Calculated properties

[MACE-MPA-0 (machine-learned potential)] Pt3Hg (Pm-3m), Au substituting for Hg, 1 in 8: substitutional energy = 0.0 eV
[r2SCAN meta-GGA] monoclinic Hf3ZrTi4Si8 (Pm), neutral silicon-site vacancy (site 6 of 8), 32-atom supercell, referenced to the pure elements (remark: doubtful: it includes the strain energy of another functional's geometry): formation enthalpy = 2.6 eV
[PBE+D3(BJ)] monoclinic Be2IBr3 (Cm): formation energy = -1.1 eV atom⁻¹
[r2SCAN meta-GGA] (11-20)-oriented trigonal Ga2NAs surface (P3m1), 3.6 Å thick: EA = 3.2 eV
[r2SCAN meta-GGA] monoclinic Pt4InSb (C2/m): electronic DOS in a window of about ±0.2 eV centered on the Fermi energy = 0.374 states/eV per atom
[DFT (PBE)] GaAs, gallium-site iron, sublattice concentration 1/16 (remark: doubtful: the moment doesn't fit the electron count, so bands are partly filled on this k-mesh): calculated energy gap between occupied and unoccupied states = 0.000 eV
[DFT (PBEsol)] MgMnGe, (001) slab, with a thickness of about 13 Å: lattice parameter a = 3.828 Å, nearest-neighbor distance averaged over all atoms = 2.556 Å, z_max − z_min of the atomic positions = 10.56 Å
[PET-OMat-S (machine-learned potential)] (110)-oriented tetragonal WSi2 surface (I4/mmm), 4.6 Å thick: surface energy = 2.1 J/m^2
[PBE+D3] rhombohedral Ge3Si3N8 (R-3m), nitrogen-site carbon (next to 2 Ge and 2 Si), 3.12% C-doped: M_tot per cell = 1 μB, maximum local spin moment = 0.485 μB
[DFT (PBEsol)] monoclinic ScTaO4 (P2_1): crystal density = 7.424 g/cm^3, nearest-neighbor distance averaged over all atoms = 2.013 Å, lattice parameter a = 4.999 Å, b-axis length = 5.059 Å, c = 5.202 Å, conventional-cell β = 99.71 degrees
[PBE+D3(BJ)] monoclinic Sb3GaSe4Te2 (Cm), 2D sheet, number of layers: 2: cleavage energy Ecl = 0.4 J/m^2
[r2SCAN meta-GGA] SnAu2Ag4In5 (Cm): average distance from Au to its 9 nearest neighbors = 2.975 Å, average distance from Sn to its 9 nearest neighbors = 3.038 Å
[DFT (PBEsol)] Ta5NbN6 (P-62m): volume = 11 Å^3/atom
[r2SCAN meta-GGA] tetragonal SnSiO4 (I-4): calculated direct band gap = 4.212 eV
[DFT-LDA] (100)-oriented orthorhombic Cs2S3 surface (Cmc2_1), 7.6 Å thick: calculated VBM–CBM gap = 1.6 eV
[DFT (PBEsol)] (010)-oriented monoclinic Li2ZrO3 surface (C2/c), 4.5 Å thick: ionization potential (IP) = 4.6 eV
[r2SCAN meta-GGA] Ga6P2As3Sb (Cm): formation energy = -0.4 eV atom⁻¹
[DFT-LDA] Ga3TeS2, 2D sheet: ionization potential (IP) = 5.7 eV
[DFT (PBEsol)] (11-20)-oriented hexagonal NbMoN2 surface (P-6m2), 4.4 Å thick: surface energy = 2.2 J/m^2
[r2SCAN meta-GGA] Nb (Im-3m), W substituting for Nb, 1 in 32: lattice parameter a = 3.298 Å, average distance from the impurity site to the 8 nearest atoms = 2.818 Å, relative change in volume per atom = -0.428 %
[DFT (PBE)] rhombohedral TaNbC2 (R-3m): lattice parameter a = 3.168 Å, c = 15.54 Å
[DFT-LDA] (110)-oriented cubic Ta2MoCo surface (Fm-3m), 8.9 Å thick: calculated VBM–CBM gap = 0.0 eV
[DFT (PBEsol)] LiScO2 (P41212), (001) surface, 4.9 Å film: EA = 1.7 eV
[DFT (PBE)] (001)-oriented rock-salt YN surface (Fm-3m), 4.9 Å thick: EA = 2.3 eV
[DFT-LDA] (010)-oriented monoclinic Cs2KRbS6 surface (Cm), 15.3 Å thick (remark: doubtful: it includes the strain energy of another functional's geometry): surface energy = 0.3 J/m^2
[rigid-ion Morse (force field)] (100)-oriented orthorhombic ZrTiO4 surface (Pmn2_1), 5.8 Å thick: surface energy = 0.6 J/m^2
[optB88-vdW] (110)-oriented tetragonal HfTaC2 surface (P4/mmm), 4.5 Å thick: work function φ = 3.3 eV
[DFT-LDA] Pt (remark: doubtful): electronic DOS in a window of about ±0.4 eV centered on the Fermi energy = 1.459 states/eV per atom
[SCAN] SiGeC2 (P-4m2): calculated widest band gap in the vicinity of the Fermi level = 1.752 eV, calculated energy gap between occupied and unoccupied states = 1.752 eV
[r²SCAN+rVV10] CoAg3 (Pm-3m) (remark: doubtful): electronic DOS in a window of about ±0.4 eV centered on the Fermi energy = 0.350 states/eV per atom, spin polarisation near the Fermi level = -20.37 %
[DFT-LDA] rhombohedral CoNiSi4 (R-3m): electronic DOS in a window of about ±0.4 eV centered on the Fermi energy = 0.196 states/eV per atom
[r2SCAN meta-GGA] In2Ga2AlP5 (Cm), Ru substituting for Ga (site 1 of 2), 1 in 6: calculated energy gap between occupied and unoccupied states = 0.000 eV